{"formula": "tetragonal perovskite BaTiO3", "case": "boron dopant on a barium site, atoms exchanged with reservoirs of the pure elements", "xc": "r2SCAN with HSE06 band edges", "remark": "the perfect host is probably unstable at 0 K; not checked against measurements", "E_form (E_F at midgap) [eV]": 2.77, "preferred defect charge q with the electron chemical potential at mid-gap [e]": 1}
{"formula": "zinc-blende InP", "sg": "F-43m", "case": "C on In's site, with the pure elements as reservoirs", "xc": "HSE", "remark": "not checked against measurements", "E_form (E_F at midgap) [eV]": 4.85, "preferred defect charge q with the electron chemical potential at mid-gap [e]": 1, "E_f(q = +1, E_F = E_VBM) [eV]": 4.14, "E_f(q = 0, E_F = E_VBM) [eV]": 5.17, "E_f(q = -1, E_F = E_VBM) [eV]": 6.49}
{"formula": "β-Ga2O3", "sg": "C2/m", "case": "interstitial Fe, with the pure elements as reservoirs", "xc": "r2SCAN with HSE06 band edges", "remark": "a lower state may be missing; an unsure finite-size correction; not checked against measurements", "E_form (E_F at midgap) [eV]": 1.11, "preferred defect charge q with the electron chemical potential at mid-gap [e]": 3}
{"formula": "beta-MoSi2", "sg": "P6222", "case": "interstitial Cr, in the growth that favours it most, with chemical potentials relative to the elements of -0.08 eV for Cr", "xc": "r2SCAN with HSE06 band edges", "remark": "an unsure finite-size correction; a lower state may be missing; not checked against measurements", "E_form (E_F at midgap) [eV]": 6.45}
{"formula": "wurtzite CdSe", "sg": "P63mc", "case": "interstitial N, with the pure elements as reservoirs", "xc": "r2SCAN+rVV10 with HSE06 band edges", "remark": "a lower state may be missing; not checked against measurements", "E_form (E_F at midgap) [eV]": 3.54, "preferred defect charge q with the electron chemical potential at mid-gap [e]": 1}
{"formula": "ordered In0.75Al0.25As", "sg": "P-43m", "case": "gallium dopant on an indium site, ordered alloy, chemical potentials referenced to the elemental phases", "xc": "rev-vdW-DF2 with HSE06 band edges", "remark": "not checked against measurements", "E_form (E_F at midgap) [eV]": -0.31, "preferred defect charge q with the electron chemical potential at mid-gap [e]": 0.00}
{"formula": "anatase (TiO2)", "case": "fluorine dopant on an oxygen site, atoms exchanged with reservoirs of the pure elements", "xc": "r2SCAN with HSE06 band edges", "remark": "not checked against measurements", "E_form (E_F at midgap) [eV]": -2.07, "preferred defect charge q with the electron chemical potential at mid-gap [e]": 1}
{"formula": "HfSiO4", "sg": "I41/amd", "case": "B on O's site, with the pure elements as reservoirs", "xc": "HSE", "remark": "not checked against measurements", "E_form (E_F at midgap) [eV]": 8.35, "preferred defect charge q with the electron chemical potential at mid-gap [e]": 3, "E_f(q = +3, E_F = E_VBM) [eV]": -2.48, "E_f(q = +2, E_F = E_VBM) [eV]": 1.27, "E_f(q = +1, E_F = E_VBM) [eV]": 5.11, "E_f(q = -1, E_F = E_VBM) [eV]": 14.60}
{"formula": "wurtzite ZnO", "case": "lithium interstitial defect, atoms exchanged with reservoirs of the pure elements", "xc": "rev-vdW-DF2 with HSE06 band edges", "remark": "a lower state may be missing; not checked against measurements", "E_form (E_F at midgap) [eV]": -1.65, "preferred defect charge q with the electron chemical potential at mid-gap [e]": 1}
{"formula": "bixbyite In2O3", "case": "bismuth dopant on an indium site, substitutional on Wyckoff site 24d with 6 oxygen atoms around it at a mean 2.19 Å, each species in equilibrium with its pure element", "xc": "r2SCAN with HSE06 band edges", "remark": "not checked against measurements", "E_form (E_F at midgap) [eV]": 1.12, "preferred defect charge q with the electron chemical potential at mid-gap [e]": 2}
{"formula": "YAG (Y3Al5O12)", "case": "tin dopant on an yttrium site, atoms exchanged with reservoirs of the pure elements", "xc": "HSE", "remark": "a hybrid suits this metal reservoir poorly; not checked against measurements", "E_form (E_F at midgap) [eV]": 6.92, "preferred defect charge q with the electron chemical potential at mid-gap [e]": 1, "E_f(q = +1, E_F = E_VBM) [eV]": 3.77, "E_f(q = -1, E_F = E_VBM) [eV]": 11.57}
{"formula": "ordered Ga0.125Al0.875N", "sg": "Cm", "case": "boron dopant on an aluminum site, ordered alloy, 4-fold N-coordinated 4b site, mean host bond length 1.89 Å, pure-element chemical potentials", "xc": "r2SCAN with HSE06 band edges", "remark": "not checked against measurements", "E_form (E_F at midgap) [eV]": 2.53, "preferred defect charge q with the electron chemical potential at mid-gap [e]": 0.00}
{"formula": "ordered Hf0.5Zr0.5O2", "sg": "P21", "case": "phosphorus dopant on a zirconium site, ordered alloy, chemical potentials referenced to the elemental phases", "xc": "r2SCAN with HSE06 band edges", "remark": "not checked against measurements", "E_form (E_F at midgap) [eV]": 6.84, "preferred defect charge q with the electron chemical potential at mid-gap [e]": 1}
{"formula": "orthorhombic Ta3N5", "case": "silicon dopant on a nitrogen site, Wyckoff position 8f, coordinated by 4 Ta at 2.12 Å on average, all Δμ = 0", "xc": "rev-vdW-DF2 with HSE06 band edges", "remark": "a lower state may be missing; an unsure finite-size correction; not checked against measurements", "E_form (E_F at midgap) [eV]": 0.01, "preferred defect charge q with the electron chemical potential at mid-gap [e]": 7}
{"formula": "2H-WS2", "case": "lanthanum dopant on a tungsten site, atoms exchanged with reservoirs of the pure elements", "xc": "HSE", "remark": "not converged with the cell's size; a hybrid suits this metal reservoir poorly; not checked against measurements", "E_form (E_F at midgap) [eV]": 2.04, "preferred defect charge q with the electron chemical potential at mid-gap [e]": -2, "E_f(q = 0, E_F = E_VBM) [eV]": 2.57, "E_f(q = -1, E_F = E_VBM) [eV]": 2.90, "E_f(q = -2, E_F = E_VBM) [eV]": 3.63}
{"formula": "ZrSiO4", "sg": "I41/amd", "case": "Nb on Si's site, with the pure elements as reservoirs", "xc": "HSE", "remark": "a hybrid suits this metal reservoir poorly; not checked against measurements", "E_form (E_F at midgap) [eV]": 1.89, "preferred defect charge q with the electron chemical potential at mid-gap [e]": 1, "E_f(q = +1, E_F = E_VBM) [eV]": -1.33, "E_f(q = 0, E_F = E_VBM) [eV]": 3.42, "E_f(q = -1, E_F = E_VBM) [eV]": 9.01}
{"formula": "Pb2ZrTiO6", "sg": "R3m", "case": "Al on Zr's site, with the pure elements as reservoirs", "xc": "rev-vdW-DF2 with HSE06 band edges", "remark": "not checked against measurements", "E_form (E_F at midgap) [eV]": 2.04, "preferred defect charge q with the electron chemical potential at mid-gap [e]": -1}
{"formula": "3C-SiC", "case": "nickel dopant on a silicon site, atoms exchanged with reservoirs of the pure elements", "xc": "r2SCAN with HSE06 band edges", "remark": "not checked against measurements", "E_form (E_F at midgap) [eV]": 4.37, "preferred defect charge q with the electron chemical potential at mid-gap [e]": 0.00}
{"formula": "α-quartz GeO2", "case": "molybdenum dopant on a germanium site, atoms exchanged with reservoirs of the pure elements", "xc": "rev-vdW-DF2 with HSE06 band edges", "remark": "not checked against measurements", "E_form (E_F at midgap) [eV]": -0.77, "preferred defect charge q with the electron chemical potential at mid-gap [e]": 2}
{"formula": "alpha-Al2O3", "sg": "R-3c", "case": "chlorine interstitial defect, atoms exchanged with reservoirs of the pure elements", "xc": "rev-vdW-DF2 with HSE06 band edges", "remark": "a lower state may be missing; the guest may have taken a host atom's site; not checked against measurements", "E_form (E_F at midgap) [eV]": 9.33, "preferred defect charge q with the electron chemical potential at mid-gap [e]": -1}
{"formula": "CuAu-ordered GaAlAs2", "sg": "P-4m2", "case": "interstitial Au, an ordered alloy, with the pure elements as reservoirs", "xc": "rev-vdW-DF2 with HSE06 band edges", "remark": "a lower state may be missing; not checked against measurements", "E_form (E_F at midgap) [eV]": 2.43, "preferred defect charge q with the electron chemical potential at mid-gap [e]": 1}
{"formula": "ceria (CeO2)", "sg": "Fm-3m", "case": "antimony dopant on a cerium site, atoms exchanged with reservoirs of the pure elements", "xc": "HSE", "remark": "a hybrid suits this metal reservoir poorly; not checked against measurements", "E_form (E_F at midgap) [eV]": 7.53, "preferred defect charge q with the electron chemical potential at mid-gap [e]": 1, "E_f(q = +1, E_F = E_VBM) [eV]": 5.71}
{"formula": "wurtzite AlN", "case": "gadolinium dopant on an aluminum site, atoms exchanged with reservoirs of the pure elements", "xc": "r2SCAN with HSE06 band edges", "remark": "not converged with the cell's size; the guest's 4f shell is frozen; not checked against measurements", "E_form (E_F at midgap) [eV]": 1.94, "preferred defect charge q with the electron chemical potential at mid-gap [e]": 0.00}
{"formula": "α-GeTe", "case": "cobalt dopant on a germanium site, atoms exchanged with reservoirs of the pure elements", "xc": "HSE", "remark": "a hybrid suits this metal reservoir poorly; not checked against measurements", "E_form (E_F at midgap) [eV]": -0.47, "preferred defect charge q with the electron chemical potential at mid-gap [e]": -1, "E_f(q = 0, E_F = E_VBM) [eV]": -0.30, "E_f(q = -1, E_F = E_VBM) [eV]": -0.10}